Simulation summary

the gas-phase dissociation GaH2(NEtMe) → GaH(NEtMe) + H by ωB97M-V//ωB97X-D3(BJ) (remark: not checked against measurements) -> bond dissociation energy (BDE) at 0 K 3.48 eV
the gas-phase dissociation Pt(CO)2(OH2) → Pt(CO)(OH2) + CO by PBE0-D3(BJ)//ωB97X-D3(BJ) (remark: not checked against measurements) -> bond dissociation energy (BDE) at 0 K 1.09 eV
the gas-phase dissociation nBuSH → CH3CH2CH2CH2S + H, parent molecule: 1-butanethiol by r2SCAN-D4//ωB97X-D3(BJ) (remark: not checked against measurements) -> bond dissociation energy (BDE) at 0 K 3.54 eV
gas-phase dissociation HfCp(NMe2)2 → HfCp(NMe2) + NMe2 by ωB97M-V//ωB97X-D3(BJ) (remark: not checked against measurements; spin-contaminated) -> bond dissociation energy (BDE) at 0 K 3.87 eV